First-principles data

* quartz (silica) in P3$_2$21, no. 154, Si vacancy, spin-1/2 center with charge -1 and roughly C1 symmetry: DD-PBE0 on HSE06 geometries (remark: this charge is never the stable one) net spin on all the O atoms 1.00 electrons, net spin on all the Si atoms 0.00 electrons